## Ba2HfSe4 in I4/mmm
r2SCAN+D3(BJ) results
average electron effective mass: 0.23 m0

## Na$_6$H$_2$Cl$_3$F in Cm
PBEsol results
average electron effective mass: 0.48 m0

## Sb2STe2 in R-3m, sheet, 2 layers
r2SCAN+D3(BJ) results
average electron effective mass: 0.11 m0

## Rb$_2$NaRhCl$_6$ in P-3m1
mBEEF results
average electron effective mass: 1.60 m0

## GeI2 in P63mc, sheet, 4 layers
r2SCAN+rVV10 results
average electron effective mass: 0.23 m0

## ordered Sn$_{0.75}$Ge$_{0.25}$S$_{0.25}$Se$_{1.75}$ in Cm
HISS results
average electron effective mass: 0.40 m0

## AlSiS$_3$ in P-31m
rev-vdW-DF2 results
average electron effective mass: 0.25 m0

## Te$_4$BiAs$_3$Cl$_4$ in Cm
r2SCAN+D3(BJ) results
average electron effective mass: 0.24 m0

## Sr$_5$N$_2$Se$_2$ in C2/m
HSEsol results
average electron effective mass: 0.26 m0

## ZrGe$_5$N$_8$ in I-4
r2SCAN results
average electron effective mass: 0.23 m0

## ordered Mg$_{0.5}$Zn$_{0.5}$S$_{0.75}$Te$_{0.25}$ in Cm
PBEsol results
average electron effective mass: 0.19 m0

## Ge$_2$Bi$_3$SbTe$_8$ in Pm
optB88-vdW results
average electron effective mass: 0.11 m0

## YZnPS in R-3m, freestanding sheet, 2 layers
r2SCAN+D3(BJ) results
average electron effective mass: 0.30 m0

## CsSnF$_2$Br in Cm
BEEF-vdW results
remark: doubtful
average electron effective mass: 0.62 m0

## ordered Cs$_{0.5}$Rb$_{1.5}$PdH$_4$ in P-4
PBEsol results
average electron effective mass: 1.03 m0

## ScCuSeS in Cm
r2SCAN+D3(BJ)-ATM results
remark: doubtful
average electron effective mass: 0.71 m0

## BSe in Fmm2, freestanding sheet, 4 layers
r2SCAN+D3(BJ) results
remark: doubtful
average electron effective mass: 0.31 m0

## ordered YAgSTe$_{0.5}$Se$_{0.5}$ in P1
LDA results
average electron effective mass: 0.33 m0

## Al$_4$B$_2$N$_2$AsP$_3$ in P1
r2SCAN results
remark: doubtful
average electron effective mass: 0.39 m0

## ordered CaAgTeI$_{0.5}$Cl$_{0.5}$ in C2/m
r2SCAN+D3(BJ) results
average electron effective mass: 0.33 m0

## La$_2$GeI$_2$ in R-3m, freestanding sheet, 2 layers
rVV10 results
average electron effective mass: 0.25 m0

## LiAuBr$_2$ in R-3m
HSE06 results
average electron effective mass: 0.41 m0

## Ag$_2$TlAsS$_4$ in I222
WC results
average electron effective mass: 0.93 m0

## Te4O6Cl3F in P1
r2SCAN+D3(BJ) results
average electron effective mass: 0.69 m0